With SOGGA, we obtain for Sr2LaFe2RuO9 (#164) (remark: doubtful: the cell and its end members may not have kept one structure) an excess enthalpy over a mechanical mixture of P-3m1 Sr2LaFe3O9 and P-3m1 Sr2LaRu3O9 of -10.32 meV per atom.